[DFT-PBEsol] Sn2Ge3Si7 in Cm, [001] axis strained by +3%, remaining dimensions unchanged: density of electronic states g(E) within roughly 0.4 eV on either side of the Fermi level = 0.201 states/eV per atom, energy relative to the unstrained structure = 8.694 meV atom⁻¹, uniaxial stress σ (positive in tension) = 4.124 GPa